DFT results

[HISS] TcF2Cl2 (space group Cmmm), neutral Tc vacancy, 30-atom cell: density of states N(E) averaged over approximately EF ± 0.4 eV = 0.274 states/eV per atom
[HSE06] In3NiY3Si2 (space group No. 157), neutral nickel antisite on the indium site, 27-atom cell: density of states N(E) averaged over approximately EF ± 0.4 eV = 0.354 states/eV per atom
[PBEsol] OsYRa2O6 (space group No. 139), neutral yttrium antisite on the radium site, 40-atom cell (remark: not the ground state; doubtful: the cell isn't fully relaxed): density of states N(E) averaged over approximately EF ± 0.4 eV = 0.259 states/eV per atom, DOS spin polarization near EF = -0.01 %, total magnetization of the cell = 10.95 μ_B, maximum spin magnetic moment on a single atom = 1.372 μ_B
[LDA] CoRhW2 (space group No. 139), nickel at the rhodium position, 1 in 8: density of states N(E) averaged over approximately EF ± 0.4 eV = 0.664 states/eV per atom
[WC] Mo3As (space group Pm-3n): density of states N(E) averaged over approximately EF ± 0.4 eV = 0.677 states/eV per atom
[PBEsol] SnRh2Y (space group No. 123), neutral vacant tin site, 32-atom cell: density of states N(E) averaged over approximately EF ± 0.4 eV = 0.434 states/eV per atom
[MVS] YRh4Si2 (space group P42/mnm), neutral Y vacancy, 28-atom cell: density of states N(E) averaged over approximately EF ± 0.4 eV = 0.725 states/eV per atom
[r2SCAN+rVV10] Ni2PdPt2Fe5 (space group No. 123), cobalt at the platinum position, 25% Co: density of states N(E) averaged over approximately EF ± 0.4 eV = 0.704 states/eV per atom, DOS spin polarization near EF = -61.05 %, total magnetization of the cell = 36.93 μ_B, maximum spin magnetic moment on a single atom = 3.179 μ_B
[HSE06] Cr2HgSe4 (space group No. 227), neutral selenium antisite on the mercury site, 28-atom cell: density of states N(E) averaged over approximately EF ± 0.4 eV = 0.012 states/eV per atom, total magnetization of the cell = 24 μ_B, maximum spin magnetic moment on a single atom = 3.170 μ_B
[HSE06] Nb3Si5C8 (space group P3m1): density of states N(E) averaged over approximately EF ± 0.4 eV = 0.245 states/eV per atom
[r2SCAN] Ir3Mo2B5 (space group No. 44), neutral carbon interstitial, 50-atom cell: density of states N(E) averaged over approximately EF ± 0.4 eV = 0.383 states/eV per atom
[PBEsol] BiIn3Mg12 (space group No. 123), neutral bismuth antisite on the magnesium site (site 5 of 5), 32-atom cell (remark: doubtful): density of states N(E) averaged over approximately EF ± 0.4 eV = 0.387 states/eV per atom
[optB88-vdW] L12 Ni3Ge: density of states N(E) averaged over approximately EF ± 0.4 eV = 0.674 states/eV per atom
[LDA] Zr5Ge3O (space group No. 193), neutral vacant zirconium site (8-fold site), 36-atom cell: density of states N(E) averaged over approximately EF ± 0.4 eV = 0.520 states/eV per atom
[r2SCAN] AlMn (space group No. 221): density of states N(E) averaged over approximately EF ± 0.4 eV = 0.508 states/eV per atom, DOS spin polarization near EF = -39.07 %, maximum spin magnetic moment on a single atom = 3.377 μ_B [lab value: AlMn (τ, P4/mmm): ordered moment = 1.94 μB (for Mn)]
[PBEsol] Nb2TaC3 (space group No. 12), silicon at the carbon position (site 1 of 2), 1 in 18: density of states N(E) averaged over approximately EF ± 0.4 eV = 0.347 states/eV per atom
[HSE06] ordered Ti3Te0.5Se0.5 (space group No. 200): density of states N(E) averaged over approximately EF ± 0.4 eV = 1.024 states/eV per atom, maximum phonon frequency at Γ (simulation cell) = 343.2 cm^-1, mixing energy relative to Ti3Te and Ti3Se in the Pm-3n structure = 13.52 meV per atom
[BLYP] LiIrBi2O6 (space group R3), Ge substituting for Bi (site 2 of 2), 1 in 6: density of states N(E) averaged over approximately EF ± 0.4 eV = 0.410 states/eV per atom
[optB88-vdW] AgIrBa2N (space group No. 123), neutral vacant barium site, 30-atom cell: density of states N(E) averaged over approximately EF ± 0.4 eV = 0.391 states/eV per atom
[r2SCAN-L] ordered ZrSb0.5P0.5 (space group No. 194), hafnium at the zirconium position, 1 in 16: density of states N(E) averaged over approximately EF ± 0.4 eV = 0.319 states/eV per atom
[WC] TiVO4 (space group I41md): density of states N(E) averaged over approximately EF ± 0.4 eV = 0.313 states/eV per atom, DOS spin polarization near EF = 91.36 %, maximum spin magnetic moment on a single atom = 0.938 μ_B
[PBEsol] GaAuZr4 (space group No. 124), neutral gold antisite on the zirconium site, 24-atom cell: density of states N(E) averaged over approximately EF ± 0.4 eV = 1.020 states/eV per atom
[LDA] 1T-NbS2, zinc at the niobium position, 25% Zn: density of states N(E) averaged over approximately EF ± 0.4 eV = 0.349 states/eV per atom
[r2SCAN] BiPd4BaP2 (space group No. 123): density of states N(E) averaged over approximately EF ± 0.4 eV = 0.588 states/eV per atom